Computed values

[SevenNet-0 (machine-learned potential)] BaNaNb₂O₆ [P4/mmm, No. 123]: enthalpy of formation = -2.63 eV/atom
[DFT (PBEsol)] Ca₄Po₃Te [Pm-3m, No. 221], (001)-plane biaxial strain: +3.6%: mean atomic volume = 35.0 Å³ per atom